Calculated properties

Formula; Space group; System; Method; Remark; Result
WS2; No. 187; substitutional Cl on the S site, site 2h at 1/3 2/3 0.08, in the growth that favours it most; r2SCAN+rVV10 with HSE06 band edges; -; "E_f(q = +1, EF = E_VBM) 0.45 eV; E_f(q = 0, EF = E_VBM) 1.60 eV; E_f(q = -1, EF = E_VBM) 3.18 eV"
BaZrO3(010); No. 74; ZrO2 termination above BaO, from the bulk band edges; HSE06; -; VBM depth below vacuum 6.30 eV
K2NaFeO3(001); No. 67; a half layer of Na termination above K, from the bulk band edges; HSE06; -; electron affinity -0.80 eV
baddeleyite (ZrO2); -; O vacancy neighboring substitutional Cl on the O site; HSE06; "Cl_O–v_O(+5) may not be converged; the host may rearrange around Cl_O(+3)"; association energy (positive = bound) for Fermi level at the host's own trapped hole's level -0.17 eV